First-principles data

At the level of a collision-limit estimate on CCSD(T)//PBE0-D3(BJ), the gas-phase reaction GeMe3(OAc) → GeMe3 + OAc (remark: not checked against measurements; the program warned about an electronic state) shows a log10 of the upper-bound first-order rate constant (s⁻¹) in the high-pressure limit at 200 °C of -29.2, a log10 of the upper-bound first-order rate constant (s⁻¹) in the high-pressure limit at 300 °C of -20.8 and a log10 of the upper-bound first-order rate constant (s⁻¹) in the high-pressure limit at 400 °C of -14.8.
At the level of a collision-limit estimate on ωB97M-V//PBE0-D3(BJ), the gas-phase reaction Ti(hmds)(OMe)3 → Ti(OMe)3 + hmds (hmds: bis(trimethylsilyl)amido) (remark: not checked against measurements; unsure, as CCSD(T) disagrees) shows a log10 of the upper-bound first-order rate constant (s⁻¹) in the high-pressure limit at 200 °C of -17.9, a log10 of the upper-bound first-order rate constant (s⁻¹) in the high-pressure limit at 300 °C of -10.9 and a log10 of the upper-bound first-order rate constant (s⁻¹) in the high-pressure limit at 400 °C of -6.0.
At the level of a collision-limit estimate on CCSD(T)//PBE0-D3(BJ), the gas-phase reaction LaCp2(OSiMe3) → LaCp2 + OSiMe3 (remark: not checked against measurements; a large T1 diagnostic) shows a log10 of the upper-bound first-order rate constant (s⁻¹) in the high-pressure limit at 200 °C of -42.2, a log10 of the upper-bound first-order rate constant (s⁻¹) in the high-pressure limit at 300 °C of -31.4 and a log10 of the upper-bound first-order rate constant (s⁻¹) in the high-pressure limit at 400 °C of -23.8.
According to a collision-limit estimate on CCSD(T)//PBE0-D3(BJ), the gas-phase reaction TaCpCl4 → TaCl4 + Cp (remark: not checked against measurements) has a log10 of the upper-bound first-order rate constant (s⁻¹) in the high-pressure limit at 200 °C of -11.2, a log10 of the upper-bound first-order rate constant (s⁻¹) in the high-pressure limit at 300 °C of -5.8 and a log10 of the upper-bound first-order rate constant (s⁻¹) in the high-pressure limit at 400 °C of -2.0.
According to a collision-limit estimate on r²SCAN-D4//PBE0-D3(BJ), the gas-phase reaction AlH2Me → AlHMe + H (remark: not checked against measurements) has a log10 of the upper-bound first-order rate constant (s⁻¹) in the high-pressure limit at 200 °C of -20.7, a log10 of the upper-bound first-order rate constant (s⁻¹) in the high-pressure limit at 300 °C of -14.2 and a log10 of the upper-bound first-order rate constant (s⁻¹) in the high-pressure limit at 400 °C of -9.6.
At the level of a collision-limit estimate on PBE0-D3(BJ), the gas-phase reaction Ti(OH)(OMe)3 → Ti(OMe)3 + OH (remark: not checked against measurements) shows a log10 of the upper-bound first-order rate constant (s⁻¹) in the high-pressure limit at 200 °C of -28.8, a log10 of the upper-bound first-order rate constant (s⁻¹) in the high-pressure limit at 300 °C of -20.6 and a log10 of the upper-bound first-order rate constant (s⁻¹) in the high-pressure limit at 400 °C of -14.9.
At the level of a collision-limit estimate on r²SCAN-D4//PBE0-D3(BJ), the gas-phase reaction Zr(OH)(OMe)3 → Zr(OH)(OMe)2 + OMe (remark: not checked against measurements) shows a log10 of the upper-bound first-order rate constant (s⁻¹) in the high-pressure limit at 200 °C of -30.6, a log10 of the upper-bound first-order rate constant (s⁻¹) in the high-pressure limit at 300 °C of -21.9 and a log10 of the upper-bound first-order rate constant (s⁻¹) in the high-pressure limit at 400 °C of -15.8.
At the level of a collision-limit estimate on CCSD(T)//PBE0-D3(BJ), the gas-phase reaction LaCp2(iBu) → LaCp2 + iBu (remark: not checked against measurements; a large T1 diagnostic) shows a log10 of the upper-bound first-order rate constant (s⁻¹) in the high-pressure limit at 200 °C of -9.6, a log10 of the upper-bound first-order rate constant (s⁻¹) in the high-pressure limit at 300 °C of -4.3 and a log10 of the upper-bound first-order rate constant (s⁻¹) in the high-pressure limit at 400 °C of -0.6.
At the level of a collision-limit estimate on ωB97M(2)//PBE0-D3(BJ), the gas-phase reaction Ru(CO)4 → Ru(CO)3 + CO (remark: not checked against measurements) shows a log10 of the upper-bound first-order rate constant (s⁻¹) in the high-pressure limit at 200 °C of -0.8.
According to a collision-limit estimate on ωB97M(2)//PBE0-D3(BJ), the gas-phase reaction Mn(Me-amd)2 → Mn(Me-amd) + Me-amd (Me-amd: N,N'-dimethylacetamidinato) (remark: not checked against measurements) has a log10 of the upper-bound first-order rate constant (s⁻¹) in the high-pressure limit at 200 °C of -21.6, a log10 of the upper-bound first-order rate constant (s⁻¹) in the high-pressure limit at 300 °C of -14.2 and a log10 of the upper-bound first-order rate constant (s⁻¹) in the high-pressure limit at 400 °C of -9.1.